formula & symmetry & system & theory & remark & result \\
\hline
non-crystalline SiO2 with 4.1 surface OH groups per square nanometer & - & reaction O-H* + Hf(OiPr)4 → O-Hf(OiPr)3* + iPrOH (Hf(OiPr)4 = tetraisopropoxohafnium) at a full inhibitor layer of (dimethylamino)trimethylsilane (bound by SiMe3(NMe2) + H* → SiC3H9* + C2H7N; 2.8 per nm²), supercell area 1.45 nm², p_gas = 10 Pa & transition-state theory on r2SCAN+rVV10 & not checked against measurements; one patch of a glass that a learned potential made; the slab has a lower form; with estimated vibrations & log10 of net reaction events per site per second at 150 °C, disregarding competing reactions -10.7; log10 of net reaction events per site per second at 250 °C, disregarding competing reactions -9.9; log10 of net reaction events per site per second at 350 °C, disregarding competing reactions -9.3 \\
amorphous oxide with a metal composition of In:Ga:Zn = 4:1:1 & - & O atom (bonded to 4 In; 2.58 Å from the defect) at interstitial H (charge -1; as H on metal; nearest metals In at 1.9 Å, In at 2.0 Å, Ga at 2.8 Å, In at 3.0 Å and In at 3.1 Å) & HSE06 on r2SCAN geometries & such values missed their lab check; a learned potential made the glass; usually not the lowest form at this charge & ¹⁷O QCC (C_Q) 1.66 MHz \\
amorphous oxide with a metal composition of In:Ga:Zn = 2:1:2 & - & O atom (bonded to 1 In and 2 Zn; 3.06 Å from the defect) at interstitial H (charge -1; as H on metal; nearest metals In at 1.8 Å, Zn at 1.8 Å, In at 3.0 Å, Zn at 3.1 Å and Zn at 3.2 Å) & DFT (r2SCAN) & such values missed their lab check; a learned potential made the glass; usually not the lowest form at this charge & ¹⁷O QCC (C_Q) 4.47 MHz; quadrupole asymmetry parameter η 0.69 \\
GeCl2⁻ formation by gas-phase elimination of atomic Br from GeCl2Br⁻ & - & - & ωB97M-V//ωB97X-D3(BJ) & not checked against measurements & reaction energy for dissociation at 0 K 3.71 eV \\
gaseous CH3CClCH3 & - & - & ωB97M-V//ωB97X-D3(BJ) & not checked against measurements & EA_ad 0.53 eV \\
amorphous InGaZnO4 & - & O atom (bonded to 2 In, 1 Ga and 1 Zn at 1.89 to 2.30 Å), defect-free, quenched sample 1 & r2SCAN with semicore states & such values missed their lab check; a learned potential made the glass & ¹⁷O QCC (C_Q) -2.78 MHz \\
hafnium zirconate & Pc, no. 7 & complex of Sc incorporated on the Hf sublattice and H in an interstitial position (Sc_Hf–H_i), polar orthorhombic phase, Hf and Zr in alternate (001) planes, charge -2, C1 symmetry, local vibrational mode: the 3rd highest of 3 & DFT (r2SCAN) & - & ω_harm 1089 cm⁻¹; harmonic vibrational frequency of the deuterated defect (H → D) 823 cm⁻¹ \\
amorphous Si3N4 with 4.3×10¹⁴ cm⁻² NH2 and 4.3×10¹⁴ cm⁻² NH & - & reaction N-H* + RuCpEt(CO)2 → N-Ru(C5H5)(CO)2* + C2H6 (RuCpEt(CO)2 = dicarbonyl(cyclopentadienyl)(ethyl)ruthenium), 1.16 nm² of surface per supercell & rev-vdW-DF2//r2SCAN+rVV10 & not checked against measurements; its edge-sharing tetrahedra may be unusually reactive; one patch of a glass that a learned potential made; the slab has a lower form & energy change of reaction from isolated reactants to adsorbed products 0.64 eV; reaction energy to the fully separated products, referenced to the separated reactants 0.92 eV; ΔE_r for non-interacting reactants going to non-interacting products, with the surface annealed 0.59 eV; energy of desorption of the volatile product 0.29 eV \\
bare TiN(100) & - & tricarbonyl(2,3-dimethylbutadiene)ruthenium adsorbed on a full inhibitor layer of 3-hexyne (bound by hexyne → C6H9* + ½ H2; 2.8 per nm²), 1.78 nm² cell & optB88-vdW//r2SCAN+rVV10 & not checked against measurements; its electronic state is in doubt & non-dissociative adsorption energy (negative if bound) -0.75 eV \\
gas-phase reaction Ir(iPr-amd)(C2H4)2 + H2 → IrH(C2H4)2 + HiPr-amd & - & iPr-amd: N,N'-diisopropylacetamidinato & PBE0-D3(BJ) & not checked against measurements & enthalpy of reaction at 298 K 100.2 kJ/mol; reaction entropy at 298 K and 1 bar 106 J/(mol K) \\
aminated m-HfO2(001) (3.8 μ-NH2 nm⁻², 3.8 μ-OH nm⁻²) & - & O atom (in ClMoO2; bonded to Mo, and to Hf of the surface) of the adsorbed product of the step N-H* + MoO2Cl2 → N-MoO2Cl* + HCl, coverage = 0.95/nm2 & PBEsol ΔSCF on r2SCAN+rVV10 geometries & not checked against measurements; the surface is metastable, as it has a lower form; the product may have lower forms & ΔE_B(O 1s) relative to Mo-bonded O in MoO2Cl2 gas -3.60 eV \\
CH3CHOH* → CH2CHOH* + H* on Ru(0001) & - & - & optB88-vdW//rev-vdW-DF2 & the same calculation in rev-vdW-DF2 missed its lab check & forward barrier E_a,fwd, referenced to the adsorbed reactant 0.54 eV \\
wurtzite AlN with Dy on 33.3% of the cation sites & - & stress-free, one quasi-random Al32Dy16N48 cell & DFT (LDA) & - & static dielectric tensor component ε_11 = ε_22 at constant strain (3 ∥ c) 10.60; low-frequency dielectric constant for E ∥ c, clamped cell 13.67 \\
reaction 13/15 Al3Ta(s) + TaF5(g) → 14/15 Ta2Al(s) + 5/3 AlF3(s) & - & - & optB88-vdW//rev-vdW-DF2 & this method missed its lab check, putting depositions too far uphill & ΔE_el for the reaction -5.68 eV; reaction free energy at 200 °C with each gas at 1 bar -4.45 eV; reaction free energy at 300 °C with each gas at 1 bar -4.22 eV; reaction free energy at 400 °C with each gas at 1 bar -3.98 eV \\
hydroxylated m-ZrO2(-111) with 4.5 × 10¹⁴ bridging OH/cm² & - & reaction O-H* + Ru(EtCp)2 → O-Ru(EtCp)* + EtCpH (Ru(EtCp)2 = bis(ethylcyclopentadienyl)ruthenium) at a full inhibitor layer of trimethoxy(propyl)silane (bound by Si(nPr)(OMe)3 + H* → SiC5H13O2* + CH4O; 2.3 per nm²), supercell area 1.33 nm², p_gas = 10 Pa & transition-state theory on optB88-vdW//r2SCAN+rVV10 & not checked against measurements; from a constrained structure, not a true saddle; with estimated vibrations & Arrhenius activation energy referenced to the adsorbed state at 250 °C 4.64 eV; log10(k/s⁻¹) from the adsorbed state at 250 °C -32.2; lg of the reactive collision probability at the surface at 250 °C -43.7 \\
bare Cu(111) & - & reaction SiMe(NMe2)3 → SiMe(NMe2)2* + NMe2* (SiMe(NMe2)3 = tris(dimethylamino)(methyl)silane), 0.88 nm² cell, gas at 10 Pa & transition-state theory on rev-vdW-DF2//r2SCAN+rVV10 & this method missed its lab check on sticking probabilities; crowded by its periodic images; the product can fall back, so it assumes a further step that takes 1 s; with estimated vibrations & log10 of net reaction events per site per second at 150 °C, disregarding competing reactions -12.6; log10 of net reaction events per site per second at 250 °C, disregarding competing reactions -12.8; log10 of net reaction events per site per second at 350 °C, disregarding competing reactions -13.1; log10 of net reaction events per site per second at 450 °C, disregarding competing reactions -13.3 \\